Computed values

Task: estimate the HSE06 result for WNb₄ [P1̄, No. 2].
Answer: cell volume per atom 17.3 A^3/atom